BiAlF6 (R-3) | DFT (PBEsol) | me* 0.97 m0
Al4SnSiS2 (I-4) | r²SCAN-L | me* 0.38 m0
BaSr2Ca2O5 (C2/m) | DFT (PBEsol) | me* 0.53 m0
AgAlSeTe (I212121) | mTASK | me* 0.21 m0
KCdP (P63/mmc) | PBEsol+D3(BJ) | me* 0.06 m0
RbAlSi (P-6m2) | DFT (r2SCAN) | me* 0.30 m0
ZnSnBr6 (R-3) | DFT (LDA) | me* 0.23 m0
MgAl2SnO6 (P-3m1) | r²SCAN+D3(BJ) | me* 0.46 m0